According to MACE-MPA-0 (machine-learned potential), the (100) surface of MgCd4Te5 (Imm2) (9.3 Å film) has a surface energy of 0.2 J/m2. At the DFT-PBE level, the (110) surface of L10 NiFe (P4/mmm) (5.3 Å film) shows a surface energy of 2.3 J/m2. According to DFT-PBE, the orthorhombic PdSi(001) surface (9.3 Å film) has a surface energy of 1.5 J/m2. At the PET-OMat-S (machine-learned potential) level, the alpha-quartz SiO₂(0001) surface (P3₂21, No. 154) (16.3 Å film) shows a surface energy of 2.2 J/m2. Experimentally, SiO2 (quartz, P3121) has a mean surface energy of 0.78 J/m² (powder). At the DFT-PBEsol level, the (10-10) surface of wurtzite AlN (P63mc) (13.5 Å film) (remark: doubtful: it includes the strain energy of another functional's geometry) shows a surface energy of 2.3 J/m2. At the DFT-PBEsol level, the Pb₃SSe₂(100) surface (Immm, No. 71) (8.5 Å film) shows a surface energy of 0.4 J/m2. At the DFT-PBEsol level, the (001) surface of CuZnS4 (P21/c) (5.9 Å film) (remark: doubtful: it includes the strain energy of another functional's geometry) shows a surface energy of 0.4 J/m2. At the DFT-PBE level, the (010) surface of In2AlP2Sb (Imm2) (6.4 Å film) shows a surface energy of 0.6 J/m2.